Simulation summary

Crystal; Symmetry; System; Theory; Remark; ¹⁷O principal hyperfine coupling constant (smallest in magnitude) [MHz]; ¹⁷O principal hyperfine coupling constant (middle by magnitude) [MHz]; Largest-magnitude principal value of the ¹⁷O hyperfine tensor [MHz]; Core-polarization contribution to the ¹⁷O isotropic hyperfine coupling constant [MHz]
alpha-quartz SiO2; P3221; P substituting for Si adjacent to F substituting for O, charge -1, spin 1/2, about C1 symmetry, nucleus: O with 1 Si at 1.60 Å and 1 P at 1.74 Å, 1.74 Å from the atom with the most spin; DFT-HSE06; this charge is never the stable one; -115; -117; -171; 12.9